First-principles data

| compound | symmetry | system | functional | remark | result |
|---|---|---|---|---|---|
| ZB GaAs | - | nitrogen at the arsenic position, charge 0 | r²SCAN | such values missed their lab check; one k-point can split like atoms by about 0.3 eV | As 3d core-electron binding energy shift ΔCEBE referenced to defect-free bulk (initial-state model, mean of 11 atoms at a distance of 3.9 Å from the defect centre) 0.00 eV |
| CuAu-I ordered In0.5Ga0.5As | P-4m2, #115 | zinc at the gallium position, In and Ga in alternate (001) planes (the real alloy is mostly random), charge -1 | r²SCAN | such values missed their lab check; one k-point can split like atoms by about 0.3 eV | As 3d core-electron binding energy shift ΔCEBE referenced to defect-free bulk (initial-state model, mean of 4 atoms at a distance of 2.5 Å from the defect centre) -0.49 eV |